Benchmark for Sr2GdCu2RuO8 (P4/mmm)

Bulk modulus
- calculated, DFT (r2SCAN): 150 GPa
- lab: 147 GPa (tetragonal, powder, Birch-Murnaghan fit to 32 GPa, with pressure derivative 8.5, synchrotron XRD)